Within r²SCAN, Ca2GeAs2 in Cmc21 is found to have a density of states effective mass for electrons of 0.96 m0, a NC (300 K) of 2.3e+19 per cm³, a gap to the next-higher conduction band of 0.00 eV, a hole eff. mass of 0.29 m0, a mh* (DOS) of 0.50 m0 and a Nv at 300 K of 8.9e+18 per cm³.
C18H14HgN4S2 in #2 was studied in r²SCAN+rVV10, where its electron occupation of the 1s subshell per hydrogen atom equals 0.7, its H 1s-band center vs. VBM (occupied states) equals -6.88 eV, its electron occupation of the 3p subshell per sulfur atom equals 4.3 and its S 3p-band center vs. VBM (occupied states) equals -2.46 eV.
CuSrAs2O7 in #14 was studied in r²SCAN, where its 44 component of the elastic stiffness tensor in Voigt notation equals 32.1 GPa, its 55 component of the elastic stiffness tensor in Voigt notation equals 41.3 GPa, its 66 component of the elastic stiffness tensor in Voigt notation equals 36.9 GPa, its 15 component of the elastic stiffness tensor in Voigt notation equals -13.7 GPa, its 25 component of the elastic stiffness tensor in Voigt notation equals -8.0 GPa and its 35 component of the elastic stiffness tensor in Voigt notation equals -4.9 GPa.
Within r²SCAN, Cu3Y4Sb8 in #121 is found to have a mean Y Bader volume of 16.4 Å3, a mean Cu Bader volume of 15.2 Å3 and a mean Sb Bader volume of 31.1 Å3.
Within r²SCAN, Zn2Au8Sc in #12 is found to have a mean Sc Bader volume of 10.1 Å3, a mean Au Bader volume of 19.3 Å3 and a mean Zn Bader volume of 11.4 Å3.
YNaK2I6 in #146 was studied in r²SCAN+rVV10, where its energy above hull (E_hull) equals 26 meV atom⁻¹, its crystal binding energy relative to isolated atoms equals 3.21 eV/atom, its density ρ equals 3.75 g/cm3 and its ΔEf with SOC equals -1.588 eV/atom.
Within r²SCAN, FeRhIr2 in Pmm2 is found to have a mean Fe Bader volume of 9.8 Å3, a mean Rh Bader volume of 14.1 Å3 and a mean Ir Bader volume of 15.4 Å3.
TcAl6 in Cmcm was studied in r²SCAN, where its 44 component of the elastic stiffness tensor in Voigt notation equals 67.5 GPa, its 55 component of the elastic stiffness tensor in Voigt notation equals 61.5 GPa and its 66 component of the elastic stiffness tensor in Voigt notation equals 81.6 GPa.
SnLiSbCl6 in #149 was studied in r²SCAN+rVV10, where its mean Bader charge on lithium atoms equals 0.91 e, its mean Bader charge on tin atoms equals 1.39 e, its mean Bader charge on antimony atoms equals 1.71 e and its mean Bader charge on chlorine atoms equals -0.67 e.
La2AgCuO2Se2 in P-4m2 was studied in r²SCAN, where its ΔEf equals -2.19 eV/atom.
WEuBaKO6 in #216 was studied in r²SCAN, where its local magnetic moment on Eu equals 5.91 μB.
Within r²SCAN+U, FeCaP2O7 in #2 is found to have a principal component of the electric field gradient at the calcium site of 4.04 ×10²¹ V/m², an EFG asymmetry (Ca) of 0.41, an abs(CQ) for Ca of 3.98 MHz, a position of the highest-frequency peak in the calcium NQR spectrum of 0.839 MHz, a principal component of the electric field gradient at the iron site of 15.8 ×10²¹ V/m² and an EFG asymmetry (Fe) of 0.57.
Within r²SCAN, AlPtTi in #190 is found to have a resistivity–mean free path product along the worst axis of 59.8 ×10⁻¹⁶ Ω m².
Within r²SCAN, NaGdTiO4 in Pbcm is found to have a mean Bader charge on sodium atoms of 0.89 e, a mean Bader charge on gadolinium atoms of 2.14 e, a mean Bader charge on titanium atoms of 2.27 e and a mean Bader charge on oxygen atoms of -1.33 e.
Within r²SCAN+rVV10, C12H14Cl2N2 in #58 is found to have a mean atomic volume of 9.8 Å³ per atom.
ScMnLa2Se6 in #14 was studied in r²SCAN+rVV10, where its orbital-resolved DOS at EF for La 5d (eV⁻¹ per La atom) equals 0.005, its orbital-resolved DOS at EF for La 4f (eV⁻¹ per La atom) equals 0.003, its orbital-resolved DOS at EF for Mn 3d (eV⁻¹ per Mn atom) equals 0.061, its orbital-resolved DOS at EF for Sc 3d (eV⁻¹ per Sc atom) equals 0.022 and its orbital-resolved DOS at EF for Se 4p (eV⁻¹ per Se atom) equals 0.037.